r²SCAN+rVV10 predicts that NaNdBr4 (P2/c, no. 13) (remark: 4f moments left out) has a net magnetic moment of 0.00 μB/atom.
DFT (r2SCAN) predicts that BaRhBi (C2/m) has a net magnetic moment of 0.00 μB/atom.
DFT (r2SCAN) predicts that ordered Ga$_{0.25}$Al$_{0.75}$P (P-43m, no. 215) has a net magnetic moment of 0.00 μB/atom.
DFT (r2SCAN) gives Cs2S2O6 (P63mc) a net magnetic moment of 0.00 μB/atom.
DFT-PBEsol predicts that Ba$_3$V$_4$O$_{13}$ (barium vanadium oxide) (C2/c, no. 15) has a net magnetic moment of 0.00 μB/atom.
r²SCANh predicts that PZT 75/25 (Pm, no. 6) has a net magnetic moment of 0.00 μB/atom.
DFT (r2SCAN) gives rutile titanium dioxide a net magnetic moment of 0.00 μB/atom.
HSEsol gives CuMg$_2$GaSe$_4$ (copper magnesium gallium selenide) (I-42m, no. 121) a net magnetic moment of 0.00 μB/atom.
r²SCAN+rVV10 gives ordered Hg$_{0.5}$Zn$_{0.5}$Se (P-4m2, no. 115) a net magnetic moment of 0.00 μB/atom.
r²SCAN+U predicts that MgV$_2$O$_5$ (magnesium vanadium oxide) (Cmcm, no. 63) has a net magnetic moment of 0.00 μB/atom.
r²SCAN+rVV10 gives Cs2Pd2Sn (R-3m) (remark: the magnetic order is undecided) a net magnetic moment of 0.07 μB/atom.
DFT (r2SCAN) gives Pr3Pt8Ga3 (Immm) (remark: 4f moments left out) a net magnetic moment of 0.00 μB/atom.
r²SCAN+rVV10 predicts that Sr$_9$Bi$_3$N$_2$ (strontium bismuth nitride) (P-3m1, no. 164) has a net magnetic moment of 0.00 μB/atom.
hybrid DFT (HSE06) gives yttrium indium oxide (I2$_1$2$_1$2$_1$, no. 24) a net magnetic moment of 0.00 μB/atom.
DFT (r2SCAN) predicts that Sc$_3$Ge$_7$ (scandium germanide) (Cmmm, no. 65) has a net magnetic moment of 0.00 μB/atom.
r²SCAN+rVV10 predicts that Sb$_2$TeI (R-3m, no. 166) has a net magnetic moment of 0.00 μB/atom.
r²SCAN+rVV10 predicts that NdTeF (P4/nmm, no. 129) (remark: 4f moments left out) has a net magnetic moment of 0.00 μB/atom.
r²SCAN+rVV10 predicts that Li$_2$CdSnSe$_4$ (lithium cadmium tin selenide) (Pmn2$_1$, no. 31) has a net magnetic moment of 0.00 μB/atom.
r²SCANh predicts that Ag$_2$CdSiTeSe$_3$ (Cm, no. 8) has a net magnetic moment of 0.00 μB/atom.
DFT (r2SCAN) predicts that AgZn$_2$InSe$_4$ (silver zinc indium selenide) (I-42m, no. 121) has a net magnetic moment of 0.00 μB/atom.
r²SCAN+rVV10 predicts that RaY2O2 (I4/mmm, no. 139) has a net magnetic moment of 0.00 μB/atom.
HSE06+D3 gives Sb$_2$SeS$_2$ (Pnma, no. 62) a net magnetic moment of 0.00 μB/atom.
DFT (r2SCAN) predicts that Cr3SiB4 (Pmmm) has a net magnetic moment of 0.00 μB/atom.
DFT (r2SCAN) gives La3BiO6 (I213) a net magnetic moment of 0.00 μB/atom.
DFT (r2SCAN) gives Magnéli phase violet tungsten oxide a net magnetic moment of 0.00 μB/atom.
DFT (r2SCAN) gives V8AlC4 (C2/m) (remark: the magnetic order is undecided) a net magnetic moment of 0.05 μB/atom.
r²SCAN+D4 predicts that Nb$_2$AsS$_{10}$ (P2$_1$2$_1$2, no. 18) has a net magnetic moment of 0.00 μB/atom.
DFT (r2SCAN) gives quaternary Heusler VFeCoAl (F-43m, no. 216) a net magnetic moment of 0.00 μB/atom.
DFT (r2SCAN) predicts that Cu$_2$Al$_2$SeS$_3$ (C2, no. 5) has a net magnetic moment of 0.00 μB/atom.
hybrid DFT (HSE06) predicts that Cu2ZnSiTe4 (I-4) has a net magnetic moment of 0.00 μB/atom.
DFT (r2SCAN) predicts that Sc$_5$As$_2$ (scandium arsenide) (C2/c, no. 15) has a net magnetic moment of 0.21 μB/atom.
r²SCAN+rVV10 gives Pb$_3$Sb$_8$ (lead antimonide) (R-3m, no. 166) a net magnetic moment of 0.00 μB/atom.